[optB88-vdW] klockmannite cupric selenide [P6_3/mmc], +2.4% strain along the [0001] axis, no transverse cell relaxation: density of states N(E) averaged over approximately EF ± 0.4 eV = 0.329 states/eV per atom
[LAK] MoIrSiGe [Pmm2], external pressure of 6 GPa: density of states N(E) averaged over approximately EF ± 0.4 eV = 0.475 states/eV per atom
[PBE+rVV10L] Si6C5Ge [Cm], under biaxial strain of +2.4% in the (001) plane: density of states N(E) averaged over approximately EF ± 0.4 eV = 0.077 states/eV per atom
[MS2] Co6TiSiGe5 [P6mm]: density of states N(E) averaged over approximately EF ± 0.4 eV = 0.486 states/eV per atom, DOS spin polarization near EF = -5.04 %, maximum local spin moment = 0.451 Bohr magnetons
[GGA-PBEsol] Ta3WC4 [C2/c]: density of states N(E) averaged over approximately EF ± 0.4 eV = 0.317 states/eV per atom
[PBE+D4] YbC6 [P6_3/mmc]: density of states N(E) averaged over approximately EF ± 0.4 eV = 0.199 states/eV per atom
[GGA-PBEsol] NaYIr5Au5 [Cmm2]: density of states N(E) averaged over approximately EF ± 0.4 eV = 0.704 states/eV per atom
[GGA-PBEsol] HfNb3Se8 [Cmmm]: density of states N(E) averaged over approximately EF ± 0.4 eV = 0.567 states/eV per atom